Computed values

r2SCAN+D4 predicts that C6H8F4Hg2N2 in P-1 has a calculated direct band gap of 2.797 eV.